Simulation summary

rev-vdW-DF2 run on YScInAl [No. 216] (remark: doubtful) finished: mean Fermi velocity ⟨v_F⟩ = 3.183 10⁵ m/s